Computed values

| Crystal | Space group | Case | Theory | Remark | Result |
|---|---|---|---|---|---|
| Na2AsH | I4mm, #107 | - | PET-OMAD-S (machine-learned potential) | - | ΔE_f -0.32 eV/atom |
| Zn3MgSe4 | P-43m, #215 | - | DFT-HSE06 | - | calculated direct gap E_g,dir 2.602 eV; direction-averaged hole mass m_h (harmonic mean) 0.340 m_e |
| SnGeSi6 | P-42m, #111 | +2.4% biaxial strain in the (001) plane | PET-OMAD-S (machine-learned potential) | without LO-TO splitting | highest phonon wavenumber at q = 0 (without LO–TO splitting) 452 1/cm |
| Ir3Sr2Ge | R-3m, #166 | - | SevenNet-l3i5 (machine-learned potential) | - | K_0 118 GPa |
| InSeS | P21/c, #14 | - | MS-B86bl | - | volume per atom 27.7 Å^3/atom |
| MgCaS2 | P4/mmm, #123 | +1.2% biaxial strain in the (001) plane | r2SCAN+D4 | - | E_strain 2.977 meV per atom; average in-plane stress (tensile positive) 1.848 GPa |
| Ag2CdGeSeS3 | Cm | - | DFT-PBEsol | doubtful: the gap is so narrow that the bands may be inverted | electron effective mass 0.07 m_e |
| K6O2S | P-31m, #162 | at 1.5 GPa | WC | - | calculated direct gap E_g,dir 1.069 eV |
| NbCaBa2O6 | C2/m, #12 | -1.5% uniaxial strain along [100] | HISS | - | calculated energy band gap 0.00 eV |
| Sn2TeSe2S4 | C2, #5 | - | SCAN | - | calculated energy band gap 0.81 eV |
| CdHgSe2 | R3m, #160 | - | DFT-r2SCAN | - | crystal density 6.696 g/cm^3; nearest-neighbor distance averaged over all atoms 2.664 angstrom; lattice constant a 4.357 angstrom; c-axis lattice parameter 42.62 angstrom; mean Cd-site bond distance (CN = 4) 2.660 angstrom |
| half-Heusler BiCoZr | - | +2% uniaxial strain along [110] | DFT-PBEsol | - | E_strain 3.827 meV per atom; uniaxial stress (tension positive) 3.175 GPa |
| Sr4Sn2Si3Ge | Cm | - | DFT-PBEsol | - | volume per atom 26.3 Å^3/atom |
| Hf3TiIr4 | Imm2 | -1.5% biaxial strain in the (100) plane, other dimensions held | optB88-vdW | - | density of states N(E) averaged over approximately E_F ± 0.2 eV 0.687 states/eV per atom |
| Ni2Rh3Hf3B | P-62m, #189 | - | DFT-PBEsol | - | density of states N(E) averaged over approximately E_F ± 0.4 eV 0.463 states/eV per atom; Voigt–Reuss–Hill shear modulus 102.3 GPa; polycrystalline Young's modulus (Hill) 265.3 GPa; single-crystal elastic constant C11 365.2 GPa; single-crystal elastic constant C12 144.5 GPa; single-crystal elastic constant C13 157.6 GPa |
| Al2B3P5 | Imm2 | - | DFT-PBEsol | - | volume per atom 14.6 Å^3/atom |